With MACE-MPA-0 (machine-learned potential), we obtain for the neutral Pd vacancy (V_Pd) (11-fold site) in BaPd6Si4 (P-6m2) (33-atom cell, from the pure elements) a formation energy of 2.0 eV. With GGA-PBEsol, we obtain for a neutral interstitial N atom (N_i) in TaNb6In (Pm-3) (32-atom cell, from the pure elements) a formation energy of -1.4 eV.